Simulation summary

We ran HSE06 on La5Ag4Cu (P4/mmm, No. 123) and found that its electronic density of states near the Fermi level (within about 0.4 eV) is 0.779 states/eV per atom.
We ran vdW-DF3-opt1 on neutral Se on the Zr site in Zr3TiIn3Se8 (R-3m, No. 166) (30-atom cell) and found that its electronic density of states near the Fermi level (within about 0.4 eV) is 0.378 states/eV per atom.
We ran mBEEF on Cu2PdGeSe4 (I-42m, No. 121) and found that its electronic density of states near the Fermi level (within about 0.4 eV) is 0.548 states/eV per atom.
We ran r²SCAN on RuFeP2 (Pmc21, No. 26) and found that its electronic density of states near the Fermi level (within about 0.4 eV) is 0.313 states/eV per atom, its spin polarization around the Fermi energy is -43.86 %, its arithmetic mean of the Voigt and Reuss shear moduli is 123.4 GPa, its Hill-averaged Young's modulus is 309.6 GPa, its largest single-site spin moment (m_max) is 0.486 μ_B and its Voigt-Reuss-Hill Poisson ratio ν_VRH is 0.254.
We ran PBEsol on Ge2Sn3SiC6 (P1, No. 1) and found that its electronic density of states near the Fermi level (within about 0.4 eV) is 0.107 states/eV per atom.
We ran r²SCAN on substitutional Pd on the Cr site in L12 CrPt3 (1 in 8) and found that its electronic density of states near the Fermi level (within about 0.4 eV) is 1.151 states/eV per atom, its spin polarization around the Fermi energy is 39.95 %, its total spin moment ms of the cell is 20.26 μ_B and its largest single-site spin moment (m_max) is 3.200 μ_B.
When substitutional Ti on the Mn site in L12 MnNi3 (1 in 8) is calculated with r2SCAN+rVV10, the electronic density of states near the Fermi level (within about 0.4 eV) is 0.601 states/eV per atom, the spin polarization around the Fermi energy is -25.48 %, the total spin moment ms of the cell is 38.99 μ_B and the largest single-site spin moment (m_max) is 3.656 μ_B.
When O substituting for S (6-fold site) in Nb3S4 (P63/m) (1 in 16) is calculated with MS-B86bl, the electronic density of states near the Fermi level (within about 0.4 eV) is 0.426 states/eV per atom.
When Fe3Co2Ga (C2/m, No. 12) is calculated with v2-sregTM, the electronic density of states near the Fermi level (within about 0.4 eV) is 0.746 states/eV per atom, the spin polarization around the Fermi energy is -49.36 % and the largest single-site spin moment (m_max) is 2.613 μ_B.
When Zn3Al (I4/mmm, No. 139) is calculated with BEEF-vdW, the electronic density of states near the Fermi level (within about 0.4 eV) is 0.297 states/eV per atom.
We ran SG4 on Sc substituting for In in rock-salt InSe (Fm-3m) (1 in 16) and found that its electronic density of states near the Fermi level (within about 0.4 eV) is 0.419 states/eV per atom.
When WCoPt2 (I4/mmm, No. 139) is calculated with r2SCAN+rVV10, the electronic density of states near the Fermi level (within about 0.4 eV) is 0.926 states/eV per atom, the spin polarization around the Fermi energy is -39.97 % and the largest single-site spin moment (m_max) is 1.647 μ_B.
When a neutral B interstitial in TiNi2CuAl2 (Amm2, No. 38) (24-atom cell) is calculated with HLE17, the electronic density of states near the Fermi level (within about 0.4 eV) is 0.664 states/eV per atom.
When substitutional Mo on the Al site in CsCl-type IrAl (1 in 16) is calculated with HSE06, the electronic density of states near the Fermi level (within about 0.4 eV) is 0.245 states/eV per atom, the spin polarization around the Fermi energy is 30.83 %, the total spin moment ms of the cell is 3.136 μ_B and the largest single-site spin moment (m_max) is 1.759 μ_B.
We ran vdW-DF3-opt1 on a neutral Sr vacancy in Sr2Ir3Rh (R-3m) (24-atom cell) and found that its electronic density of states near the Fermi level (within about 0.4 eV) is 1.136 states/eV per atom.
When substitutional Ni on the W site in WRh3 (P63/mmc, No. 194) (1 in 6) is calculated with optB86b-vdW, the electronic density of states near the Fermi level (within about 0.4 eV) is 0.944 states/eV per atom, the total spin moment ms of the cell is 0.011 μ_B and the largest single-site spin moment (m_max) is 0.006 μ_B.
When Sc2Pd3Al (P-3m1, No. 164) is calculated with HSEsol, the electronic density of states near the Fermi level (within about 0.4 eV) is 0.430 states/eV per atom.
We ran r²SCAN on Ru3FeGa2 (P4/mmm, No. 123) and found that its electronic density of states near the Fermi level (within about 0.4 eV) is 0.780 states/eV per atom and its largest single-site spin moment (m_max) is 3.042 μ_B.
When substitutional In on the Ag site in CaPt4Ag (F-43m, No. 216) (1 in 8) is calculated with r2SCAN+SOC (remark: doubtful), the electronic density of states near the Fermi level (within about 0.4 eV) is 0.500 states/eV per atom.
When NiBi2 (Pa-3, No. 205) is calculated with rev-vdW-DF2, the electronic density of states near the Fermi level (within about 0.4 eV) is 0.569 states/eV per atom.
We ran r²SCAN on Zr2Ni2Si3 (P21/m, No. 11) and found that its electronic density of states near the Fermi level (within about 0.4 eV) is 0.432 states/eV per atom.
We ran HSE06 on ordered W0.5Mo0.5O2 (C2/m, No. 12) and found that its electronic density of states near the Fermi level (within about 0.4 eV) is 0.114 states/eV per atom.
When triclinic RhBi2 is calculated with SCAN, the electronic density of states near the Fermi level (within about 0.4 eV) is 0.284 states/eV per atom.
When Ti3Mn3SiAs2 (P-62m, No. 189) is calculated with PBEsol, the electronic density of states near the Fermi level (within about 0.4 eV) is 0.685 states/eV per atom, the spin polarization around the Fermi energy is 18.12 % and the largest single-site spin moment (m_max) is 0.396 μ_B.